Li2Fe3SbO8 (No. 9) was studied in r²SCAN+U (remark: the magnetic order is undecided), where its net magnetization equals 0.36 Bohr magnetons per atom.
Gd2MgTe4 (Imma) was studied in r2SCAN (remark: the magnetic order is undecided), where its net magnetization equals 0.00 Bohr magnetons per atom.
TmS (thulium monosulphide) (No. 225) was studied in PBE (remark: 4f moments left out), where its net magnetization equals 0.00 Bohr magnetons per atom.
Within vdW-DF-cx, As2S3 (arsenious sulfide) (No. 8) is found to have a net magnetization of 0.00 Bohr magnetons per atom.
Rb3Ta3O6(BO3)2 (No. 189) was studied in PBE, where its net magnetization equals 0.00 Bohr magnetons per atom.
Within PBE, K4SrU3O12 (No. 229) is found to have a net magnetization of 0.00 Bohr magnetons per atom.
LaAgBi2 (P4/nmm) was studied in r²SCAN+rVV10, where its net magnetization equals 0.00 Bohr magnetons per atom.
Within r2SCAN, Lu4N2S3 (No. 58) is found to have a net magnetization of 0.00 Bohr magnetons per atom.
Ba2Zn3As2O2 (No. 139) was studied in r2SCAN, where its net magnetization equals 0.00 Bohr magnetons per atom.
Within r²SCANh, CsKPtP2 (No. 63) is found to have a net magnetization of 0.00 Bohr magnetons per atom.
Within r²SCAN+rVV10, rock-salt barium monoselenide is found to have a net magnetization of 0.00 Bohr magnetons per atom.
Within r2SCAN, skutterudite LaOs4P12 is found to have a net magnetization of 0.00 Bohr magnetons per atom.